First-principles data

Task: estimate the SG4 result for a 2D slab of Nb₂NiS₄Se₂ [C2/m, monoclinic] (2 layers).
Answer: electronic DOS in a window of about ±0.2 eV centered on the Fermi energy 0.197 states/eV per atom

Task: estimate the r2SCAN result for Al₄Co₂TaTi [P4mm, tetragonal].
Answer: electronic DOS in a window of about ±0.4 eV centered on the Fermi energy 0.626 states/eV per atom